α-cristobalite SiO2(101) with a single-silanol density of 4.9 nm⁻², reaction O-B(NMe2)2* + H2O → O-B(NMe2)(OH)* + HNMe2 (co-reactant's ligand exchange; following O-H* + B(NMe2)3 → O-B(NMe2)2* + HNMe2; the grafted B is bonded to one O of the surface), 1.63 nm² cell by rev-vdW-DF2//r2SCAN+rVV10 (remark: not checked against measurements) → adsorption energy before reaction (negative if bound) -0.74 eV, reaction energy (from the separated reactants to the separated products) -0.23 eV, reaction energy (from the separated reactants to the separated products, at the best site found) -0.53 eV, reaction energy (from the separated reactants to the adsorbed products, before desorption) -0.85 eV, desorption energy of the gaseous product 0.63 eV